Computed values

Within optB88-vdW, v(As)⁰ in BiK3As6Se12 in #147 (cell size N_atoms = 44) is found to have a computed HOMO-LUMO energy gap ΔE_HL of 0.243 eV.
Within RS-DDH, Sb(Si) in Zn2GeSi2O8 in #12 (doped with 10% antimony) is found to have a computed HOMO-LUMO energy gap ΔE_HL of 2.605 eV, a total magnetization of the cell of 1 μ_B and a highest spin moment of any atom of 0.223 μ_B.
Within DFT-PBEsol, N(P) in In5P2As3 in #5 (1 of 6 replaced) is found to have a computed HOMO-LUMO energy gap ΔE_HL of 0.000 eV.
Pd(Zr) in zirconium pentatelluride (ZrTe5) in #63 (1 of 6 replaced) was studied in optB88-vdW, where its computed HOMO-LUMO energy gap ΔE_HL equals 0.083 eV.
Cu2ZnSnSe4 in I-42m was studied in optB88-vdW, where its computed HOMO-LUMO energy gap ΔE_HL equals 0.000 eV.
V(Ge)⁰ in Sn2GeSe3 in #156 (cell size N_atoms = 24) was studied in hybrid DFT (HSE06), where its computed HOMO-LUMO energy gap ΔE_HL equals 0.000 eV.
Within DFT-PBEsol, C(P) (site 1 of 3) in Al2Ga6N5P3 in #6 (1 of 6 replaced) is found to have a computed HOMO-LUMO energy gap ΔE_HL of 0.000 eV.
F(N) in rock-salt indium(III) nitride in #225 (doped with 25% fluorine) was studied in DFT-PBEsol, where its computed HOMO-LUMO energy gap ΔE_HL equals 0.000 eV.
P substituting for N (site 7 of 7) in Ga3Al4N7 in R3m (14.3% P) was studied in DFT (r2SCAN), where its computed HOMO-LUMO energy gap ΔE_HL equals 0.000 eV.
Al(Ge) in FeAg2GeSe4 in #6 (1 of 4 replaced) was studied in HSE12 (remark: doubtful: the run may have ended in a false, metastable or unconverged electronic or spin state), where its computed HOMO-LUMO energy gap ΔE_HL equals 0.000 eV, its total magnetization of the cell equals 0.000 μ_B and its highest spin moment of any atom equals 3.634 μ_B.
S(As) in Ga3CuAs2Te2 in #115 (1 of 8 replaced) was studied in DFT-PBEsol, where its computed HOMO-LUMO energy gap ΔE_HL equals 0.000 eV.
Sb(As) (site 2 of 3) in In6NAs5 in #8 (1 of 15 replaced) was studied in hybrid DFT (HSE06), where its computed HOMO-LUMO energy gap ΔE_HL equals 0.038 eV.
Au(Ag) (5-fold site) in Ag6GeSO8 in #141 (1 of 12 replaced) was studied in mBJ, where its computed HOMO-LUMO energy gap ΔE_HL equals 0.962 eV.
Fe substituting for Cu in Cu2CdSnTe4 in I-42m (1 in 8) was studied in HISS, where its computed HOMO-LUMO energy gap ΔE_HL equals 1.072 eV, its total magnetization of the cell equals 3 μ_B and its highest spin moment of any atom equals 2.904 μ_B.
Within DFT-PBEsol, Ge substituting for As in Th3As4 in I-43d (1 in 16) is found to have a computed HOMO-LUMO energy gap ΔE_HL of 0.000 eV.
Within optB88-vdW, Cu6BaSeTe6 in #3 is found to have a computed HOMO-LUMO energy gap ΔE_HL of 0.000 eV.